We ran r²SCAN ΔSCF on r²SCAN+rVV10 geometries on a surface Ru atom (bonded to H, 6 Al and 4 Ru, and to 2 C of the adsorbate; 0.2 Å above the adsorbate-free surface's top heavy atom) beside intact adsorbed acetylacetone (enol) on bare RuAl(110) (coverage 1.00 per nm²) (remark: its lab check passed, but had no case like this) and found that its core-level Ru 3d5/2 binding-energy shift (relative to the substrate's own line) is 0.25 eV, its initial-state part of the Ru 3d5/2 shift (relative to the substrate's own line) is 0.27 eV and its final-state (screening) part of the Ru 3d5/2 shift (relative to the substrate's own line) is -0.02 eV.